{"compound": "Mo4TeSeS6", "system": "sheet", "method": "Stillinger-Weber (force field)", "alloy formation energy referenced to the corresponding Mo₂SeS₃ and Mo₂TeS₃ sheets [meV atom⁻¹]": 1.694}